First-principles data

DFT-LDA run on Y2ScInN4 in Pmmm, applied [100]–[010] shear of +2.25% finished: directionally averaged hole effective mass (harmonic mean) = 0.368 m_0, strain energy = 2.700 meV per atom, shear stress σs = 2.988 GPa